gaseous Mn(NH2)(CO)3, name: amidotricarbonylmanganese by ωB97M-V//ωB97X-D3(BJ) => Mn 3d share of the extra electron's orbital in the relaxed anion 63 %, C 2p share of the extra electron's orbital in the relaxed anion 16 %, C 2s share of the extra electron's orbital in the relaxed anion 8 %, O 2p share of the extra electron's orbital in the relaxed anion 7 %, share of the extra electron's orbital in the relaxed anion that lies outside the free atoms' occupied shells 5 %, root-mean-square radius of the extra electron's orbital in the relaxed anion 1.5 Å